Q: What does DFT (LDA) give for monoclinic HfZr2SeSTe4 [Cm] (remark: doubtful: it includes the strain energy of another functional's geometry)?
A: The excess enthalpy over a mechanical mixture of Cm HfZr2Se2Te4 and Cm HfZr2S2Te4 is 1.050 meV per atom.